DFT results

We ran sX-LDA on a (010)-oriented surface of PbCdSnTe3 (No. 44) (12.6 Å slab) (remark: doubtful: this k-mesh is coarse for a metal) and found that its ionization energy is 4.54 eV.
We ran HSE06 on a (110)-oriented surface of Cs2SrZn2Se4 (No. 12) (12.2 Å slab) and found that its surface energy is 0.30 J/m2.
We ran PBEsol on a (100)-oriented surface of CsBr2 (No. 139) (12.2 Å slab) and found that its surface energy is 0.22 J/m2.
When a (100)-oriented surface of copper(I) oxide (No. 63) (7.4 Å slab) is calculated with rVV10, the electron affinity is 4.52 eV. Measurements on Cu2O (Pn-3m) find an electron affinity of 3.1 eV (approximate value).
When a (101)-oriented surface of Mg2Pt (No. 140) (14.7 Å slab) is calculated with HSE06 (remark: doubtful), the density of states within about 0.2 eV of the Fermi level is 0.296 states/eV per atom.
When hafnium germanate (No. 18) is calculated with MACE-MPA-0 (machine-learned potential), the energy of formation is -2.67 eV/atom.
When a (11-20)-oriented surface of CoPdNi4 (No. 156) (5.1 Å slab) is calculated with EAM (force field), the surface energy is 1.91 J/m2.
When a neutral H interstitial in HfCo4Zn8 (No. 12) (26 atoms per supercell) is calculated with BEEF-vdW, the density of states within about 0.4 eV of the Fermi level is 0.670 states/eV per atom, the spin polarisation near the Fermi level is -32.99 %, the net spin moment of the cell is 8.159 μB and the largest spin moment on one atom is 1.133 μB.